formula  symmetry  functional  V/N [Å³ per atom]
MnNi5  Cmmm, no. 65  DFT-r2SCAN  11.0